Calculated properties

## YNiSn (10-10) (P-62m), 12.5 Å film
DFT-HSE06 results
average DOS within approximately ±0.2 eV of the Fermi level: 0.500 states/eV per atom

## Nb2TiSiC4 (P3m1)
r2SCAN-L results
average DOS within approximately ±0.4 eV of the Fermi level: 0.442 states/eV per atom